DFT results

Crystal & Case & Method & Remark & Isotropic hyperfine coupling constant of ¹⁷⁷Hf [MHz] & Dipolar ¹⁷⁷Hf hyperfine coupling constant T (A∥ = a$_{iso}$ + 2T) [MHz] \\
\hline
baddeleyite-type hafnium oxide & W$_\text{Hf}$–Ba$_\text{Hf}$ complex, charge -2, spin 1, about C1 symmetry, nucleus: Hf with 7 O at 1.93 to 2.48 Å, 3.53 Å from the atom with the most spin & DD-PBE0 on HSE06 geometries & hardly checked against measurements for such a metal; the isotropic part lacks core polarization & 6.02 & 0.46 \\